formula & space group & case & functional & result \\
\hline
Ni$_2$CuZn & C2/m & cell parameters taken from Ir$_2$CuZn & DFT-PBEsol & density of states within about 0.2 eV of the Fermi energy 0.856 states/eV per atom; average v$_F$ 3.467 10⁵ m/s; spin polarisation of the electronic states near the Fermi level -12.89 %; maximum site-projected spin moment 0.153 Bohr magnetons \\
ZrRuRhGa & F-43m & sheared by +1.12% between the [110] and [001] axes & SCAN & density of states within about 0.2 eV of the Fermi energy 0.082 states/eV per atom \\
CuIr3 & Cmmm & +2.4% uniaxial strain along [100] & DFT (r2SCAN) & density of states within about 0.2 eV of the Fermi energy 1.504 states/eV per atom; average v$_F$ 3.160 10⁵ m/s; elastic strain energy 7.581 meV atom⁻¹; uniaxial stress (tension positive) 7.113 GPa \\
NbNi$_4$Ga & C2/m & +2% isotropic strain within the (010) plane & BLYP & density of states within about 0.2 eV of the Fermi energy 0.768 states/eV per atom \\